Calculated properties

Ni3Se4O10Cl2 (C2/m), Sb substituting for Se, 1 in 8
functional: DFT (r2SCAN)
remark: not the ground state
substitution energy: -0.28 eV

BaZnPb (P63/mmc), Mg substituting for Zn, 1 in 8
functional: vdW-DF3-opt1
substitution energy: 0.02 eV

TiSiC<sub>2</sub> (Pmc2<sub>1</sub>), hafnium dopant on a titanium site (Hf<sub>Ti</sub>), 1-in-8 replacement
functional: MACE-MPA-0 (machine-learned potential)
substitution energy: -0.10 eV

ordered Cd<sub>0.375</sub>Hg<sub>0.375</sub>Zn<sub>0.25</sub>Se (Cmm2), antimony dopant on a selenium site (Sb<sub>Se</sub>) (next to 2 Cd, 1 Hg and 1 Zn), 1-in-16 replacement
functional: r2SCAN+SOC
remark: doubtful: it includes the strain energy of another functional's geometry
substitution energy: 2.02 eV

CrSeI (P2<sub>1</sub>/m), sulfur dopant on a selenium site (S<sub>Se</sub>), 1-in-8 replacement
functional: SCAN+rVV10
substitution energy: -0.35 eV

Hf<sub>5</sub>Si<sub>3</sub> (P-31m), lanthanum dopant on a hafnium site (La<sub>Hf</sub>) (15-fold site), 1-in-30 replacement
functional: rev-vdW-DF2
remark: doubtful: it includes the strain energy of another functional's geometry
substitution energy: 1.45 eV

RuO2 (Pa-3), W substituting for Ru, 1 in 8
functional: DFT-PBEsol
substitution energy: -2.48 eV

ordered Ga<sub>0.5</sub>Al<sub>0.5</sub>P (C2), lead dopant on a gallium site (Pb<sub>Ga</sub>) (site 3 of 3), 1-in-9 replacement
functional: SOGGA
remark: doubtful: it includes the strain energy of another functional's geometry
substitution energy: 2.17 eV

skutterudite RhP<sub>3</sub>, ruthenium dopant on a rhodium site (Ru<sub>Rh</sub>), 1-in-8 replacement
functional: DFT (r2SCAN)
substitution energy: 0.35 eV

Hf5ZrC3N3 (P3m1), Ti substituting for Hf (site 3 of 5), 1 in 15
functional: DFT (r2SCAN)
substitution energy: 0.42 eV

MoOBr<sub>4</sub> (I4), chlorine dopant on an oxygen site (Cl<sub>O</sub>), 1-in-5 replacement
functional: DFT (LDA)
remark: doubtful: it includes the strain energy of another functional's geometry
substitution energy: 2.19 eV

nine-layer rhombohedral BaRuO<sub>3</sub>, cadmium dopant on a ruthenium site (Cd<sub>Ru</sub>) (site 2 of 2), 1-in-6 replacement
functional: PET-OMAD-S (machine-learned potential)
substitution energy: 1.10 eV

ordered HfS<sub>0.25</sub>Se<sub>0.75</sub>Te (Pm), scandium dopant on a hafnium site (Sc<sub>Hf</sub>) (site 3 of 4), 1-in-8 replacement
functional: HSE06+D3(BJ)
remark: doubtful: it includes the strain energy of another functional's geometry
substitution energy: -0.40 eV

NbW<sub>2</sub>S<sub>3</sub>Te<sub>3</sub> (Cm), selenium dopant on a sulfur site (Se<sub>S</sub>) (site 2 of 3), 1-in-9 replacement
functional: rVV10
substitution energy: 0.62 eV

KBa3Nb4O12 (P4/mmm), Cl substituting for O (site 3 of 3), 1 in 24
functional: SevenNet-0 (machine-learned potential)
substitution energy: 3.51 eV

Ta<sub>2</sub>Te<sub>3</sub>, chlorine dopant on a tellurium site (Cl<sub>Te</sub>) (site 2 of 3) in a sheet, 1-in-18 replacement
functional: DFT (r2SCAN)
substitution energy: -1.17 eV